DFT results

LiCuSe (F-43m) / HSE06 hybrid DFT / density 4.963 g/cm³ / mean distance to the nearest neighbour 2.532 Å / lattice constant a 5.848 Å / mean distance from the Se site to its 8 nearest neighbours 2.532 Å
LaLuTa2O8 (C2) / HSE06 hybrid DFT / density 8.680 g/cm³ / mean distance to the nearest neighbour 1.967 Å / lattice constant a 7.063 Å / lattice constant b 11.15 Å / lattice constant c 5.086 Å / β of the conventional cell 129.8 °